Computed values

formula	symmetry	theory	result
Mg₃Ga₂Se₆	R3, No. 146	r2SCAN+U	ρ_calc 3.90 g cm⁻³; decomposition energy ΔEd (compound minus competing phases) 44 meV/atom
CaAgGe₂	Pnma, No. 62	r2SCAN	ρ_calc 5.70 g cm⁻³; decomposition energy ΔEd (compound minus competing phases) 34 meV/atom; cohesive energy (E_coh) 3.56 eV per atom; electronic density of states at the Fermi level N(EF) 0.25 per eV per atom
Ta₃Al	Cmcm, No. 63	r2SCAN	ρ_calc 13.64 g cm⁻³; decomposition energy ΔEd (compound minus competing phases) 38 meV/atom; cohesive energy (E_coh) 7.06 eV per atom; electronic density of states at the Fermi level N(EF) 0.40 per eV per atom
CdSiAsP	I2₁2₁2₁, No. 24	r2SCAN+rVV10	ρ_calc 4.58 g cm⁻³; decomposition energy ΔEd (compound minus competing phases) 6 meV/atom; cohesive energy (E_coh) 3.42 eV per atom
Sc₃Fe₇B₂	R3̄m, No. 166	r2SCAN	ρ_calc 5.96 g cm⁻³; decomposition energy ΔEd (compound minus competing phases) 49 meV/atom; cohesive energy (E_coh) 5.02 eV per atom; electronic density of states at the Fermi level N(EF) 0.37 per eV per atom
TaOsTe₄	Pmn2₁, No. 31	r2SCAN+rVV10	ρ_calc 9.34 g cm⁻³; decomposition energy ΔEd (compound minus competing phases) 7 meV/atom; cohesive energy (E_coh) 4.78 eV per atom; electronic density of states at the Fermi level N(EF) 0.36 per eV per atom
Zn₂InCr₃S₈	R3̄m, No. 166	r2SCAN	ρ_calc 4.16 g cm⁻³; decomposition energy ΔEd (compound minus competing phases) 22 meV/atom; cohesive energy (E_coh) 3.81 eV per atom
Hg2ZnS3	Cmc21	r2SCAN	ρ_calc 6.59 g cm⁻³; decomposition energy ΔEd (compound minus competing phases) 27 meV/atom; cohesive energy (E_coh) 2.34 eV per atom